Simulation summary

* N$_{2}$OSiTi (Cc, #9): DFT-PBEsol calculated smallest direct gap 2.515 eV